DFT results

Within RPBE at r2SCAN's lattice, an O-site vacancy complexed with H at an interstitial site in HfO₂ (space group Pca2₁, orthorhombic) (C1-symmetric defect at the 3-fold O site, q = +1) (remark: the H fills the vacancy) is found to have a bond length H-Hf (the shortest at the defect) of 2.094 Å. Within PBEsol at r2SCAN's lattice, a substitutional Y impurity at the Zr site complexed with H at an interstitial site in HfZrO₄ (space group Pc, monoclinic) (C1-symmetric defect in the -2 charge state, polar orthorhombic host with alternating hafnium and zirconium (001) planes) is found to have a bond length H-Hf (at the defect, 96-site cell, one k-point) of 2.023 Å. Within PBEsol at r2SCAN's lattice, an O-site vacancy complexed with H at an interstitial site in hafnon (HfSiO₄) (C1-symmetric defect with net charge -1) is found to have a bond length H-Hf (the shortest at the defect) of 1.955 Å.